Calculated properties

gallium zinc oxide (amorphous, 1 Ga per 2 Zn), O atom (neighbours Ga at 1.84 Å (which has 4 O), Ga at 1.92 Å (4 O), Zn at 1.97 Å (4 O), Zn at 2.42 Å (5 O)), defect-free, quenched sample 1 by DFT (r2SCAN) (remark: not checked against measurements; a learned potential made the glass) → initial-state O 1s binding energy relative to the average for oxygen in the defect-free film 0.31 eV